formula & system & theory & remark & equilibrium trap charge state with the Fermi level at Ev of GaN [e] & favored charge state under n-type-limit conditions, EF = EC of GaN [e] \\
\hline
N vacancy with added H and F near the interface of Si3N4 on the polar faces of GaN & at a depth of 1.4 Å in GaN, measured from interface 1 between its Ga face (0001) and Si₃N₄ & r2SCAN & one site in one model; shallow levels aren't counted & 3 & 1 \\
N vacancy with added F near the Al₂O₃/GaN(0001) interface & at a depth of 4.1 Å in GaN, measured from interface 1 between its Ga face (0001) and Al₂O₃ & TASK & one site in one model; shallow levels aren't counted & 2 & 0.00 \\
dangling bond on a Ga atom bonded to three N, with Cl added, near the interface of SiO₂ on the polar orientations of GaN & at a depth of 0.6 Å in GaN, measured from interface 1 between its Ga face (0001) and SiO₂ & TASK & one site in one model; shallow levels aren't counted; a lower structure may be missing; the passivant doesn't stay bonded at the defect; the defect moves or rebonds away from this site & 0.00 & -1 \\
interstitial oxygen close to the interface between Al₂SiO₅ and GaN(0001) & 0.4 Å into the amorphous Al2SiO5 from interface 2, the N face, (000-1), of GaN against Al2SiO5, bonded to 1 H + 1 N at charge 0, bonded to 2 Al at charge -2 & HISS & one site in one model; shallow levels aren't counted; includes a wider rearrangement of the stack; the defect moves or rebonds away from this site & 0.00 & -2 \\